Simulation summary

Sr3Fe2SnO9 (P-3), neutral Sn-on-Fe antisite, 45-atom cell | r2SCAN | mean radial shift ⟨Δr⟩ of the defect's first neighbours (negative if inward): 0.083 angstrom | max. displacement of host atoms: 0.111 angstrom
Sb3ScSe6 (#1), neutral Se vacancy (V_Se) (site 2 of 6), pure-element reservoirs, 30-atom supercell | r²SCAN+D3(BJ) (remark: doubtful: it includes the strain energy of another functional's geometry) | formation energy E_f: 2.12 eV
AsC2Hf4S (#187) | SevenNet-l3i5 (machine-learned potential) | formation energy per atom: -1.19 eV atom⁻¹
Fe5Co3 intermetallic (#139), (100) surface plane, film thickness 5.9 Å | r2SCAN | magnetic moment: 2.49 Bohr magnetons per atom
ErPtSb (F-43m), neutral Sb vacancy, 24-atom cell | HSE12s (remark: doubtful: the run may have ended in a false, metastable or unconverged electronic or spin state) | N(E) within ~0.4 eV of E_F: 0.303 states/eV per atom | spin polarization near the Fermi level: -58.74 % | total spin moment m_s of the cell: 22.2 μB
Cd3PbSe3Te (#25), substitutional As impurity at the Te site (As_Te), 1 of 4 replaced | r2SCAN | substitution energy: 1.57 eV
gold tin antimonide (AuSnSb2) (#122) | PBEsol | N(E) within ~0.2 eV of E_F: 0.493 states/eV per atom
gallium aluminum phosphide (GaAlP2) (#166), (11-20) surface plane, film thickness 9.6 Å | HISS+SOC | CBM depth below vacuum: 4.09 eV
barium palladium antimonide (BaPdSb2) (#11), neutral Ba vacancy (V_Ba), 32-atom supercell | r2SCAN | N(E) within ~0.4 eV of E_F: 0.395 states/eV per atom
Nb15Rh (Pm-3m), Zr substituting for Nb (site 4 of 4), 1 in 30 | r²SCAN+SOC (remark: doubtful: it includes the strain energy of another functional's geometry) | substitution energy: 0.33 eV
sodium lead iodide (Na2PbI4) (#65) | HSE06 | lattice parameter along the a axis: 9.217 angstrom | b: 13.14 angstrom | unit-cell edge length c: 4.622 angstrom
titanium platinum carbide (Ti7PtC5) (#8), far configuration | PET-OMat-S (machine-learned potential) | energy change ΔE on forming the pair from isolated defects: 0.966 eV